DFT results

## Ni3In2Ga (P-6m2)
r²SCAN results
bulk modulus B$_0$: 126 GPa

## calcium indate (CaIn$_2$O$_4$) (Fd$\bar{3}$m, no. 227)
r²SCAN results
bulk modulus B$_0$: 134 GPa

## KAcS2 (P63/mmc)
r2SCAN+rVV10 results
bulk modulus B$_0$: 38 GPa

## Rh$_2$WO$_6$ (P$\bar{3}$1m, no. 162)
r2SCAN+U results
bulk modulus B$_0$: 272 GPa